Task: estimate the PBEsol result for Mg3Pd6Ga2Sb in I4/mmm.
Answer: formation energy -0.62 eV per atom

Q: What does r²SCAN give for Ca2YMoO5N in Cmc2_1?
A: The formation energy is -2.80 eV per atom.

Task: estimate the r²SCAN result for Ru2NbSn in I4/mmm.
Answer: formation energy -0.31 eV per atom

Task: estimate the r²SCAN result for Ca13Pb2Ti15Tc2O48 in P1.
Answer: formation energy -3.17 eV per atom

Task: estimate the r²SCAN result for KSr3Ir2Ta2O12 in P4_2/n.
Answer: formation energy -2.54 eV per atom

Q: What does r²SCAN give for Sc3CuZn2N in Imma?
A: The formation energy is -0.87 eV per atom.

Q: What does r²SCAN+rVV10 give for NaHf8Cu4Si8P4Te2Se2Cl in I4/mmm?
A: The formation energy is -0.90 eV per atom.

Task: estimate the r²SCAN result for BaAu2O4 in Cmmm.
Answer: formation energy -1.13 eV per atom

Task: estimate the r²SCAN result for V3WRe5Al in I4/mmm.
Answer: formation energy -0.35 eV per atom

Q: What does r²SCAN+rVV10 give for TiGeO4 in Cmmm?
A: The formation energy is -2.63 eV per atom.

Task: estimate the r²SCAN result for ScHf5N4 in C2/m.
Answer: formation energy -1.59 eV per atom

Task: estimate the r²SCAN+rVV10 result for BaYAc2SbTe3 in P4/mmm.
Answer: formation energy -1.71 eV per atom

Q: What does r²SCAN+rVV10 give for Rb2GaAlF6 in Fm-3m?
A: The formation energy is -3.15 eV per atom.

Q: What does r²SCAN give for Mg2Cd15Al2Si6O32 in P-1?
A: The formation energy is -2.12 eV per atom.

Q: What does r²SCAN+rVV10 give for In19As14Te7 in P31m?
A: The formation energy is -0.34 eV per atom.

Task: estimate the HSE06 result for Zn2GaO2(BO3) in Pbam.
Answer: formation energy -1.92 eV per atom